Within r²SCAN, an In atom (bonded to 6 O; 3.92 Å from the defect) at an O vacancy holding two H (charge 0; as two H on metals; the missing O was bonded to 1 In and 2 Ga; nearest metals Ga at 2.0 Å, Ga at 2.1 Å, In at 2.4 Å, In at 2.9 Å and Ga at 3.6 Å) in amorphous In-Ga-O with In:Ga = 2:1 (remark: such values missed their lab check, which had only other elements; a learned potential made the glass; the sign means little, as η is near 1) is found to have a ¹¹⁵In NMR quadrupolar coupling parameter C_Q of -131 MHz and a η (EFG) of 0.97.
An In atom (bonded to 5 O; 2.56 Å from the defect) at interstitial H (charge +1; as a hydroxyl; nearest metals In at 2.6 Å, Ga at 2.6 Å, Ga at 2.7 Å, In at 2.9 Å and In at 2.9 Å) in amorphous In-Ga oxide (In:Ga = 3:1) was studied in r²SCAN (remark: such values missed their lab check, which had only other elements; a learned potential made the glass), where its ¹¹⁵In NMR quadrupolar coupling parameter C_Q equals 179 MHz and its η (EFG) equals 0.37.
An In atom (bonded to 6 O; 3.71 Å from the defect) at interstitial H (charge -1; as a hydroxyl; nearest metals In at 2.7 Å, Zn at 2.7 Å, Zn at 2.7 Å, Ga at 2.9 Å and Zn at 3.0 Å) in a-InGaZnO (In:Ga:Zn = 2:1:2) was studied in HSE06 on r²SCAN geometries (remark: such values missed their lab check, which had only other elements; a learned potential made the glass; metals trap two of the electrons, and in HSE06 such forms are almost never as stable as charge +1; includes a lasting rearrangement of the glass), where its ¹¹⁵In NMR quadrupolar coupling parameter C_Q equals 166 MHz.
Within HSE06 on r²SCAN geometries, an In atom (bonded to 6 O; 3.70 Å from the defect) at an O vacancy holding one H (charge +1; as H on metal; the missing O was bonded to 1 In, 1 Ga and 2 Zn; nearest metals Ga at 1.9 Å, Zn at 2.3 Å, In at 2.5 Å, Zn at 2.6 Å and Ga at 3.2 Å) in a-InGaZnO (In:Ga:Zn = 3:2:1) (remark: such values missed their lab check, which had only other elements; a learned potential made the glass; includes a lasting rearrangement of the glass) is found to have a ¹¹⁵In NMR quadrupolar coupling parameter C_Q of 305 MHz.
An In atom (bonded to 6 O; 3.82 Å from the defect) (the lower in coupling of 2 such) at an O vacancy (charge 0; the missing O was bonded to 3 In; nearest metals In at 2.3 Å, In at 2.3 Å, In at 2.4 Å, In at 2.8 Å and In at 3.2 Å) in amorphous In-Zn-O with In:Zn = 5:1 was studied in HSE06 on r²SCAN geometries (remark: such values missed their lab check, which had only other elements; a learned potential made the glass), where its ¹¹⁵In NMR quadrupolar coupling parameter C_Q equals -292 MHz.
Within HSE06 on r²SCAN geometries, an In atom (bonded to 6 O; 3.20 Å from the defect) at an O vacancy (charge +2; the missing O was bonded to 2 In and 1 Zn; nearest metals Zn at 2.1 Å, In at 2.4 Å, In at 2.8 Å, Zn at 3.1 Å and Zn at 3.1 Å) in a-InGaZnO (In:Ga:Zn = 2:1:3) (remark: such values missed their lab check, which had only other elements; a learned potential made the glass; includes a lasting rearrangement of the glass) is found to have a ¹¹⁵In NMR quadrupolar coupling parameter C_Q of 156 MHz.
An In atom (neighbours O at 2.11, 2.13, 2.21, 2.25, 2.28 and 2.28 Å; nearest metal In at 3.26 Å; 2.57 Å from the defect) at interstitial H (charge +1; as a hydroxyl; nearest metals Zn at 2.5 Å, In at 2.6 Å, In at 2.6 Å, Zn at 2.7 Å and In at 2.8 Å) in amorphous In-Zn-O with In:Zn = 2:1 was studied in LAK on r²SCAN geometries (remark: such values missed their lab check, which had only other elements; a learned potential made the glass), where its ¹¹⁵In NMR quadrupolar coupling parameter C_Q equals 122 MHz and its η (EFG) equals 0.34.
An In atom (bonded to 6 O; 2.67 Å from the defect) at interstitial H (charge +1; as a hydroxyl; nearest metals Zn at 2.4 Å, Ga at 2.5 Å, In at 2.7 Å, In at 2.7 Å and In at 3.0 Å) in a-InGaZnO (In:Ga:Zn = 5:1:6) was studied in HSE06 on r²SCAN geometries (remark: such values missed their lab check, which had only other elements; a learned potential made the glass; includes a lasting rearrangement of the glass), where its ¹¹⁵In NMR quadrupolar coupling parameter C_Q equals 102 MHz.
An In atom (neighbours O at 2.00, 2.03, 2.06 and 2.09 Å; nearest metal Ga at 3.23 Å; 2.26 Å from the defect) at an O vacancy (charge +2; the missing O was bonded to 3 In and 1 Ga; nearest metals In at 2.3 Å, Ga at 2.4 Å, In at 2.6 Å, In at 2.8 Å and In at 3.8 Å) in amorphous In-Ga-O with In:Ga = 1:1 was studied in LAK on r²SCAN geometries (remark: such values missed their lab check, which had only other elements; a learned potential made the glass), where its ¹¹⁵In NMR quadrupolar coupling parameter C_Q equals -236 MHz and its η (EFG) equals 0.87.
An In atom (bonded to 5 O and 1 H; to 5 O without the defect; 2.02 Å from the defect) at two interstitial H from a split H2 (charge 0; as one H on metal and a hydroxyl; the metals nearest to either H are In at 1.9 Å, In at 2.0 Å, In at 2.5 Å, In at 2.6 Å and In at 2.7 Å) in a-InGaZnO (In:Ga:Zn = 10:1:1) was studied in LAK on r²SCAN geometries (remark: such values missed their lab check, which had only other elements; a learned potential made the glass; the sign means little, as η is near 1), where its ¹¹⁵In NMR quadrupolar coupling parameter C_Q equals 209 MHz.
An In atom (bonded to 6 O; 2.98 Å from the defect) at interstitial H (charge -1; as a hydroxyl; nearest metals Zn at 2.3 Å, Zn at 2.5 Å, In at 2.6 Å, In at 2.6 Å and In at 2.8 Å) in amorphous In-Zn oxide (In:Zn = 1:2) was studied in r²SCAN (remark: such values missed their lab check, which had only other elements; a learned potential made the glass; it may ionize in a larger cell; metals trap two of the electrons, and in HSE06 such forms are almost never as stable as charge +1; includes a lasting rearrangement of the glass), where its ¹¹⁵In NMR quadrupolar coupling parameter C_Q equals -87 MHz and its η (EFG) equals 0.14.
Within HSE06 on r²SCAN geometries, an In atom (bonded to 5 O at 2.11 to 2.34 Å) in amorphous In-Ga-O with In:Ga = 1:2 (no defects, quench #6) (remark: such values missed their lab check, which had only other elements; a learned potential made the glass) is found to have a ¹¹⁵In NMR quadrupolar coupling parameter C_Q of 237 MHz.
Within HSE06 on r²SCAN geometries, an In atom (bonded to 5 O; 2.74 Å from the defect) at an O vacancy holding one H (charge -1; as H on metal; the missing O was bonded to 1 Ga and 3 Zn; nearest metals Zn at 1.6 Å, Zn at 1.8 Å, Ga at 1.9 Å, Zn at 2.0 Å and In at 3.4 Å) in amorphous InGaZnO4 (remark: such values missed their lab check, which had only other elements; a learned potential made the glass; metals trap two of the electrons, and in HSE06 such forms are almost never as stable as charge +1) is found to have a ¹¹⁵In NMR quadrupolar coupling parameter C_Q of 233 MHz.
An In atom (bonded to 6 O; 3.95 Å from the defect) at interstitial H (charge +1; as a hydroxyl; nearest metals Zn at 2.5 Å, In at 2.6 Å, In at 2.6 Å, In at 3.3 Å and Zn at 3.4 Å) in amorphous In-Ga-Zn oxide (In:Ga:Zn = 4:1:1) was studied in HSE06 on r²SCAN geometries (remark: such values missed their lab check, which had only other elements; a learned potential made the glass; the sign means little, as η is near 1), where its ¹¹⁵In NMR quadrupolar coupling parameter C_Q equals -158 MHz.
An In atom (bonded to 4 O and 1 H; to 5 O without the defect; 1.88 Å from the defect) at interstitial H (charge -1; as H on metal; nearest metals Ga at 1.8 Å, In at 1.9 Å, Zn at 3.0 Å, In at 3.4 Å and In at 3.4 Å) in a-InGaZnO (In:Ga:Zn = 3:1:1) was studied in r²SCAN (remark: such values missed their lab check, which had only other elements; a learned potential made the glass; usually not the lowest form at this charge; the sign means little, as η is near 1), where its ¹¹⁵In NMR quadrupolar coupling parameter C_Q equals -211 MHz and its η (EFG) equals 0.94.
Within HSE06 on r²SCAN geometries, an In atom (bonded to 6 O at 2.04 to 2.38 Å) in a-InGaZnO (In:Ga:Zn = 2:3:1) (no defects, quench #7) (remark: such values missed their lab check, which had only other elements; a learned potential made the glass) is found to have a ¹¹⁵In NMR quadrupolar coupling parameter C_Q of -108 MHz.